First-principles data

gas-phase dissociative electron attachment e⁻ + GaMe2(hmds) → GaMe2⁻ + hmds, hmds: bis(trimethylsilyl)amido
functional: r²SCAN-D4//ωB97X-D3(BJ)
remark: not checked against measurements
thermochemical threshold at 0 K: 3.01 eV

gas-phase dissociative ionization e⁻ + YCl3(PMe3) → YCl3⁺ + PMe3 + 2 e⁻
functional: B2GP-PLYP-D3(BJ)//ωB97X-D3(BJ)
remark: not checked against measurements
thermochemical threshold at 0 K: 12.22 eV

gas-phase dissociative ionization e⁻ + MoO2H(iPr-amd) → MoO2H⁺ (rearranged) + iPr-amd + 2 e⁻, iPr-amd: N,N'-diisopropylacetamidinato
functional: r²SCAN-D4//ωB97X-D3(BJ)
remark: not checked against measurements
thermochemical threshold at 0 K: 12.82 eV

dissociative electron ionization of gas-phase TiCl4(thf) in which the charge goes to the released oxolane, with neutral TiCl4 and 2 outgoing electrons, thf: tetrahydrofuran
functional: r²SCAN-D4//ωB97X-D3(BJ)
remark: not checked against measurements
thermochemical threshold at 0 K: 9.49 eV

gas-phase dissociative ionization e⁻ + Ti(OMe)4(AsH3) → Ti(OMe)3(AsH3) + OCH3⁺ (rearranged) + 2 e⁻
functional: B2GP-PLYP-D3(BJ)//ωB97X-D3(BJ)
remark: not checked against measurements
thermochemical threshold at 0 K: 11.41 eV

the gas-phase dissociative ionization e⁻ + GeMe(NMe2) → GeMe + NMe2⁺ (rearranged) + 2 e⁻
functional: CCSD(T)//ωB97X-D3(BJ)
remark: not checked against measurements
thermochemical threshold at 0 K: 9.13 eV

gas-phase dissociative ionization e⁻ + Hf(NHtBu)(OMe)3 → Hf(NHtBu)(OMe)2 + OCH3⁺ (rearranged) + 2 e⁻
functional: B2GP-PLYP-D3(BJ)//ωB97X-D3(BJ)
remark: not checked against measurements
thermochemical threshold at 0 K: 12.39 eV

gas-phase dissociative electron attachment e⁻ + WF6(thf) → WF5(thf)⁻ + F, thf: tetrahydrofuran
functional: B2GP-PLYP-D3(BJ)//ωB97X-D3(BJ)
remark: not checked against measurements
thermochemical threshold at 0 K: 2.23 eV

gas-phase dissociative electron attachment e⁻ + Se(NH2)(OtBu) → Se(OtBu) + NH2⁻
functional: CCSD(T)//ωB97X-D3(BJ)
remark: not checked against measurements
thermochemical threshold at 0 K: 1.84 eV

the gas-phase dissociative electron attachment e⁻ + Hf(iPr)(NMe2)3 → Hf(NMe2)3⁻ + iPr
functional: PBE0-D3(BJ)//ωB97X-D3(BJ)
remark: not checked against measurements
thermochemical threshold at 0 K: 2.80 eV

gas-phase dissociative ionization e⁻ + Mn(OH)(Me-amd) → Mn(Me-amd) + OH⁺ + 2 e⁻, Me-amd: N,N'-dimethylacetamidinato
functional: ωB97M-V//ωB97X-D3(BJ)
remark: not checked against measurements
thermochemical threshold at 0 K: 17.47 eV

gas-phase dissociative ionization e⁻ + Ta(NtBu)(NMe2)2 → Ta(NtBu)(NMe2) + NMe2⁺ (rearranged) + 2 e⁻
functional: ωB97M-V//ωB97X-D3(BJ)
remark: not checked against measurements
thermochemical threshold at 0 K: 9.69 eV